[G0W0@ωB97X-D3(BJ)//ωB97X-D3(BJ)] gaseous MoCp2Br2, name: dibromobis(cyclopentadienyl)molybdenum (remark: not checked against measurements): vertical ionization energy from occupied level 7 (counted from the HOMO, degenerate levels as one) = 10.1 eV, vertical ionization energy from occupied level 8 (counted from the HOMO, degenerate levels as one) = 10.3 eV, vertical ionization energy from occupied level 9 (counted from the HOMO, degenerate levels as one) = 10.7 eV, vertical ionization energy from occupied level 10 (counted from the HOMO, degenerate levels as one) = 10.8 eV, vertical ionization energy from occupied level 11 (counted from the HOMO, degenerate levels as one) = 13.3 eV, vertical ionization energy from occupied level 12 (counted from the HOMO, degenerate levels as one) = 13.9 eV